a WRu3(100) slab (space group No. 139) (d_slab = 3.8 Å) was studied in r2SCAN meta-GGA, where its calculated energy band gap equals 0.0 eV.